Computed values

When Heusler MnCo₂Sn (-1.5% biaxial strain in the (001) plane) is calculated with PBEsol+SOC, the DOS within ~0.2 eV of EF is 0.329 states/eV per atom, the maximum local spin moment is 3.148 μ_B and the maximum absolute m_orb over all atomic sites is 0.033 μ_B. When unstrained MnCo2Sn (L2_1, Fm-3m) is measured, the ordered moment is 3.6 μB (for Mn).
When rock salt GaTe [Fm3̄m, #225] (-3% uniaxial strain along [111]) is calculated with DFT-LDA, the DOS within ~0.2 eV of EF is 0.381 states/eV per atom, the mean magnitude of the group velocity on the Fermi surface is 11.81 10⁵ m/s, the strain energy is 3.427 meV/atom and the tension-positive uniaxial stress is -1.687 GPa.
When Ru2Cu [I4/mmm] is calculated with HISS, the DOS within ~0.2 eV of EF is 0.502 states/eV per atom and the mean magnitude of the group velocity on the Fermi surface is 6.528 10⁵ m/s.
We ran HSE on Ta₂Nb₃Mn [R3̄m, #166] and found that its DOS within ~0.2 eV of EF is 0.355 states/eV per atom.
When LaZn₃Si [I4mm, #107] (on the lattice of LaZn3Al) is calculated with PBEsol+D3(BJ)+SOC, the DOS within ~0.2 eV of EF is 0.350 states/eV per atom.
When Mg₂LuAs₂ [P3̄m1, #164] (on the lattice of Mg2LaAs2) is calculated with SOGGA, the DOS within ~0.2 eV of EF is 0.424 states/eV per atom.
When ScNb₄Cu [P4/mmm, #123] is calculated with HSE03, the DOS within ~0.2 eV of EF is 0.870 states/eV per atom.
We ran HISS on Zr2PdAl3 [R-3m] and found that its DOS within ~0.2 eV of EF is 0.524 states/eV per atom.
We ran r²SCAN on ZrMoW₄ [F4̄3m, #216] and found that its DOS within ~0.2 eV of EF is 1.020 states/eV per atom, its direction-averaged ωp is 3.807 eV and its direction-averaged ρλ is 12.00 10⁻¹⁶ Ω m².
We ran optPBE-vdW on W₂MoC₃ [Cm, #8] and found that its DOS within ~0.2 eV of EF is 0.179 states/eV per atom.
When Cu₂Si [P6̄2m, #189] (on the lattice of Pd2Si) is calculated with r²SCAN, the DOS within ~0.2 eV of EF is 0.405 states/eV per atom.
When NbSi₂ [Cmcm, #63] is calculated with v2-sregTM, the DOS within ~0.2 eV of EF is 0.412 states/eV per atom.
When rock salt TiN [Fm3̄m, #225] (-2.4% biaxial strain in the (111) plane) is calculated with DFT-LDA, the DOS within ~0.2 eV of EF is 0.381 states/eV per atom, the mean magnitude of the group velocity on the Fermi surface is 7.500 10⁵ m/s, the direction-averaged ωp is 8.153 eV, the ab-plane unscreened plasma frequency is 8.261 eV, the bare c-axis plasma frequency ωp,c is 7.934 eV and the direction-averaged ρλ is 5.799 10⁻¹⁶ Ω m². Experimentally, unstrained TiN (Fm-3m) has a plasma energy of 7 eV.
When SrPtSb [P63/mmc] is calculated with HSE, the DOS within ~0.2 eV of EF is 0.595 states/eV per atom.
We ran r²SCAN on ScLa2Ga3 [P4/mmm] and found that its DOS within ~0.2 eV of EF is 0.543 states/eV per atom, its modulus of rigidity (Hill average) is 32.79 GPa, its Hill-averaged Young's modulus is 83.84 GPa, its C11 is 83.29 GPa, its C12 is 53.95 GPa and its C13 is 47.71 GPa.
We ran HSE on La₄SnGe₃ [Cm, #8] (-2% biaxial strain in the (010) plane) and found that its DOS within ~0.2 eV of EF is 0.649 states/eV per atom, its strain energy is 10.97 meV/atom and its average in-plane normal stress (+ tensile, − compressive) is -3.117 GPa.